Ga₃AlP₂As₂ (Pmm2), under 0.5 GPa pressure
functional: GFN1-xTB (tight binding)
atomic volume: 22.5 Å3/atom

Y₂ZrIn₂ (Immm)
functional: SevenNet-l3i5 (machine-learned potential)
remark: doubtful: it relaxed to a cell whose proportions differ from the given one's by over 8%
lowest Γ-point phonon frequency excluding acoustic modes (imaginary reported as negative): 41.85 cm⁻¹

HfAg₂In (F4̄3m)
functional: PET-OMAD-S (machine-learned potential)
K_0: 106 GPa

BaCaZn₂Ga₂ (P3̄m1)
functional: PBEsol
near-Fermi-level density of states (DOS, window half-width ≈ 0.2 eV): 0.450 states/eV per atom
VRH shear modulus G: 32.26 GPa
aggregate Young's modulus Y (VRH): 78.63 GPa
C11: 111.8 GPa
C12: 24.50 GPa
C13: 19.88 GPa

Ga3Al2P2N3 (R3m)
functional: PET-MAD-S 1.6 (machine-learned potential)
C44: 64.92 GPa
Hill-averaged Poisson ratio: 0.265
theoretical Vickers hardness (H_v, empirical model): 10.64 GPa
longitudinal sound speed in the polycrystalline material: 7.198 km/s
polycrystalline transverse sound velocity: 4.070 km/s
Debye temperature from elastic wave velocities: 554.8 K

Ag5Sn (C2)
functional: MS-B86bl
near-Fermi-level density of states (DOS, window half-width ≈ 0.2 eV): 0.269 states/eV per atom

Pt₆ZnGa (Cmmm)
functional: SCAN+rVV10
remark: doubtful: the cell and its end members may not have kept one structure
formation energy referenced to the I4/mmm phases of Pt₃Zn and Pt₃Ga: -0.864 meV atom⁻¹

Ga₅N₂As₂Sb (R3m), +1% (0001) biaxial strain
functional: PBEsol
atomic volume: 19.2 Å3/atom